Simulation summary

CaCu4P2 (P42/mnm, no. 136) by r2SCAN → ΔHf -0.52 eV/atom